Simulation summary

[transition-state theory on ωB97M-V//r²SCAN+rVV10] amorphous HfO2 with 6.7 OH per nm², reaction O-H* + Ge2H6 → O-GeH3* + GeH4, 1.19 nm² cell, gas at 10 Pa (remark: not checked against measurements; one patch of a glass that a learned potential made): Arrhenius activation energy for product desorption into the gas phase at 250 °C = 0.39 eV, log10 k_des (k_des in s⁻¹) for the gaseous product at 250 °C = 10.3